Computed values

- reaction Al(acac)(CH3)2* → Al(CH3)2* + acac* on Rh(111), acac: acetylacetonate: r²SCAN+rVV10//rev-vdW-DF2 (remark: the same calculation in rev-vdW-DF2 missed its lab check; the slab's lower magnetic state isn't used) saddle-point energy with respect to the gaseous reactant -1.59 eV
- scission of surface-bound Al(CH3)Br2 into surface-bound AlBr2 and CH3 on Mo(110): r²SCAN+rVV10//rev-vdW-DF2 (remark: the same calculation in rev-vdW-DF2 missed its lab check; a lower path, on which other bonds change too, may exist; only an estimate, as no saddle converged; a reactant or product has no intact minimum) saddle-point energy with respect to the gaseous reactant -0.18 eV
- reaction AlH3(N(CH3)3)* → AlH2(N(CH3)3)* + H* on Al-terminated θ-CuAl2(001) precovered with 2.2 acac per nm², 1.83 nm² cell, acac: acetylacetonate: optB88-vdW//rev-vdW-DF2 (remark: the same calculation in rev-vdW-DF2 missed its lab check on clean surfaces' barriers; the layer has a lower arrangement that the search missed; the barrier may be too high, as the path starts above the reactants' lowest state; the layer rearranges into a higher form than its reference, and a lower one may exist) saddle-point energy with respect to the gaseous reactant -0.14 eV
- reaction Ru(tmm)(CO)3* → Ru(CO)3* + tmm* on Ru(0001) precovered with 7.5 H per nm², 1.59 nm² cell, tmm: trimethylenemethane: rev-vdW-DF2 (remark: this method missed its lab check on clean surfaces' barriers; DFT didn't follow the whole path) saddle-point energy with respect to the gaseous reactant -2.71 eV
- reaction Ir(MeCp)(cod)* → Ir(cod)* + (MeCp)* on Ir(111), cod: 1,5-cyclooctadiene: RPBE//rev-vdW-DF2 (remark: the saddle is mainly another motion than the bond's breaking) saddle-point energy with respect to the gaseous reactant 1.68 eV
- reaction Ni(iPr-amd)2* → Ni(CH3CH(CH2)NC(CH3)NCH(CH3)CH3)(iPr-amd)* + H* on Al/Ni-terminated NiAl(110) precovered with 8.5 H per nm², 1.64 nm² cell, iPr-amd: N,N'-diisopropylacetamidinate: RPBE//rev-vdW-DF2 (remark: any barrier to entering the layer is left out) saddle-point energy with respect to the gaseous reactant 3.19 eV
- the reaction HCl* → Cl* + H* on Si-terminated tetragonal MoSi2(112) precovered with 14.5 O per nm², 1.24 nm² cell: rev-vdW-DF2 (remark: this method missed its lab check on clean surfaces' barriers; the layer has a lower arrangement that the search missed; the surface itself rearranges; the layer rearranges into a higher form than its reference, and a lower one may exist; may include a further rebuilding of the surface) saddle-point energy with respect to the gaseous reactant 0.33 eV, coverage-induced shift of the transition-state energy from its clean-surface value, both relative to the gas phase 0.39 eV
- Si2H6* → SiH3SiH2* + H* on Si-terminated C54-TiSi2(111) with 10.3 Cl/nm² preadsorbed, 1.36 nm² cell: rev-vdW-DF2 (remark: this method missed its lab check on clean surfaces' barriers; the layer has a lower arrangement that the search missed; the barrier may be too high, as the path starts above the reactants' lowest state; the surface itself rearranges; counts from the reactant's rearranged layer; the top may be too high, as its layer is in a higher form than the reactant's; may include a further rebuilding of the surface) saddle-point energy with respect to the gaseous reactant 1.20 eV